First-principles data

Sc4SeS2 in R-3m by r2SCAN -> max. phonon frequency 346 cm^-1, phonon band centre 212 cm^-1, Debye temperature θD from the average phonon frequency 406 K, maximum phonon gap 81 cm^-1, E_ZPE 39.4 meV per atom, specific isochoric heat capacity cv at T = 298 K 0.491 kJ/(kg K)
GaInZn3O6 in R3m by r2SCAN -> max. phonon frequency 673 cm^-1, highest LO phonon frequency at Γ 639 cm^-1, phonon band centre 335 cm^-1, Debye temperature θD from the average phonon frequency 644 K, maximum phonon gap 0 cm^-1, E_ZPE 62.4 meV per atom
Zn5TeSe4 in I-4m2 by r2SCAN -> max. phonon frequency 239 cm^-1, highest LO phonon frequency at Γ 239 cm^-1, phonon band centre 148 cm^-1, Debye temperature θD from the average phonon frequency 283 K, maximum phonon gap 0 cm^-1, E_ZPE 27.4 meV per atom
KF·2H2O in Pmc2_1 by r2SCAN+rVV10 -> max. phonon frequency 3602 cm^-1, highest LO phonon frequency at Γ 3602 cm^-1, phonon band centre 981 cm^-1, Debye temperature θD from the average phonon frequency 1882 K, maximum phonon gap 1676 cm^-1, E_ZPE 182.5 meV per atom
beta-iron monoboride by r2SCAN -> max. phonon frequency 820 cm^-1, phonon band centre 415 cm^-1, Debye temperature θD from the average phonon frequency 796 K, maximum phonon gap 115 cm^-1, E_ZPE 77.1 meV per atom, specific isochoric heat capacity cv at T = 298 K 0.534 kJ/(kg K)
ZnAg2SiO4 in Pc by r2SCAN -> max. phonon frequency 956 cm^-1, highest LO phonon frequency at Γ 956 cm^-1, phonon band centre 345 cm^-1, Debye temperature θD from the average phonon frequency 661 K, maximum phonon gap 293 cm^-1, E_ZPE 64.1 meV per atom
WMgYNaO6 in P2_1 by r2SCAN -> max. phonon frequency 893 cm^-1, highest LO phonon frequency at Γ 893 cm^-1, phonon band centre 361 cm^-1, Debye temperature θD from the average phonon frequency 693 K, maximum phonon gap 10 cm^-1, E_ZPE 67.2 meV per atom
Mn2ErO5 in Pbam by r2SCAN+U -> max. phonon frequency 733 cm^-1, highest LO phonon frequency at Γ 731 cm^-1, phonon band centre 390 cm^-1, Debye temperature θD from the average phonon frequency 749 K, maximum phonon gap 0 cm^-1, E_ZPE 72.6 meV per atom
KH3Cl4 in R-3c by r2SCAN -> max. phonon frequency 2319 cm^-1, phonon band centre 473 cm^-1, Debye temperature θD from the average phonon frequency 908 K, maximum phonon gap 1423 cm^-1, E_ZPE 88.0 meV per atom, specific isochoric heat capacity cv at T = 298 K 0.812 kJ/(kg K)
CrLiRbO4 in P31c by r2SCAN -> max. phonon frequency 993 cm^-1, highest LO phonon frequency at Γ 993 cm^-1, phonon band centre 376 cm^-1, Debye temperature θD from the average phonon frequency 721 K, maximum phonon gap 420 cm^-1, E_ZPE 69.9 meV per atom
RhInSr3O6 in R-3c by r2SCAN -> max. phonon frequency 601 cm^-1, highest LO phonon frequency at Γ 601 cm^-1, phonon band centre 291 cm^-1, Debye temperature θD from the average phonon frequency 559 K, maximum phonon gap 0 cm^-1, E_ZPE 54.2 meV per atom
Ba3Sc2O5Se in P4/mmm by r2SCAN -> max. phonon frequency 778 cm^-1, highest LO phonon frequency at Γ 778 cm^-1, phonon band centre 251 cm^-1, Debye temperature θD from the average phonon frequency 482 K, maximum phonon gap 63 cm^-1, E_ZPE 46.8 meV per atom
CsZn4As3 in P4/mmm by r2SCAN (remark: may be too low, without LO-TO splitting) -> max. phonon frequency 235 cm^-1
SnNi4Zr in F-43m by r2SCAN -> max. phonon frequency 347 cm^-1, phonon band centre 168 cm^-1, Debye temperature θD from the average phonon frequency 323 K, maximum phonon gap 12 cm^-1, E_ZPE 31.3 meV per atom, specific isochoric heat capacity cv at T = 298 K 0.316 kJ/(kg K)
Ag3As2O8 in P2_1/c by r2SCAN -> max. phonon frequency 846 cm^-1, highest LO phonon frequency at Γ 846 cm^-1, phonon band centre 342 cm^-1, Debye temperature θD from the average phonon frequency 657 K, maximum phonon gap 172 cm^-1, E_ZPE 63.7 meV per atom
Cs2CoF6 in Fm-3m by r2SCAN+U -> max. phonon frequency 662 cm^-1, highest LO phonon frequency at Γ 662 cm^-1, phonon band centre 256 cm^-1, Debye temperature θD from the average phonon frequency 492 K, maximum phonon gap 112 cm^-1, E_ZPE 47.7 meV per atom
In3Te4 in R-3m by r2SCAN+rVV10 -> max. phonon frequency 159 cm^-1, phonon band centre 93 cm^-1, Debye temperature θD from the average phonon frequency 178 K, maximum phonon gap 0 cm^-1, E_ZPE 17.2 meV per atom, specific isochoric heat capacity cv at T = 298 K 0.200 kJ/(kg K)
hR24-tungsten triboride in R-3m by r2SCAN -> max. phonon frequency 991 cm^-1, phonon band centre 555 cm^-1, Debye temperature θD from the average phonon frequency 1065 K, maximum phonon gap 168 cm^-1, E_ZPE 103.2 meV per atom, specific isochoric heat capacity cv at T = 298 K 0.266 kJ/(kg K)
CrAuS2 in R-3m by r2SCAN -> max. phonon frequency 426 cm^-1, phonon band centre 232 cm^-1, Debye temperature θD from the average phonon frequency 445 K, maximum phonon gap 22 cm^-1, E_ZPE 43.1 meV per atom, specific isochoric heat capacity cv at T = 298 K 0.281 kJ/(kg K)
MoBa3O6 in R-3 by r2SCAN -> max. phonon frequency 734 cm^-1, phonon band centre 275 cm^-1, Debye temperature θD from the average phonon frequency 528 K, maximum phonon gap 74 cm^-1, E_ZPE 51.2 meV per atom, specific isochoric heat capacity cv at T = 298 K 0.346 kJ/(kg K)
Cr3Al2CuS8 in R3m by r2SCAN -> max. phonon frequency 461 cm^-1, highest LO phonon frequency at Γ 457 cm^-1, phonon band centre 263 cm^-1, Debye temperature θD from the average phonon frequency 505 K, maximum phonon gap 0 cm^-1, E_ZPE 49.0 meV per atom
B1 rubidium fluoride by r2SCAN -> max. phonon frequency 273 cm^-1, highest LO phonon frequency at Γ 273 cm^-1, phonon band centre 130 cm^-1, Debye temperature θD from the average phonon frequency 250 K, maximum phonon gap 34 cm^-1, E_ZPE 24.2 meV per atom [measured: zone-centre LO phonon = 289 cm⁻¹ (rock salt), Debye temperature = 215.1 K (rock salt, single crystal, 295 K, from elastic constants, Hill average of room-temperature elastic constants, ultrasonic pulse)]
Pb2RbBr5 in I4/mcm by r2SCAN+rVV10 -> max. phonon frequency 155 cm^-1, highest LO phonon frequency at Γ 153 cm^-1, phonon band centre 79 cm^-1, Debye temperature θD from the average phonon frequency 152 K, maximum phonon gap 0 cm^-1, E_ZPE 14.7 meV per atom
NbCo3Ba4O12 in P1 by r2SCAN+U -> max. phonon frequency 791 cm^-1, highest LO phonon frequency at Γ 790 cm^-1, phonon band centre 333 cm^-1, Debye temperature θD from the average phonon frequency 639 K, maximum phonon gap 58 cm^-1, E_ZPE 61.9 meV per atom